Calculated properties

At the DFT (r2SCAN) level, Sr3Mg2Ga9 (Immm) shows a reflectance (450 nm) of 64 %, a reflectance (550 nm) of 61 %, a reflectance (633 nm) of 58 % and a reflectance (650 nm) of 57 %.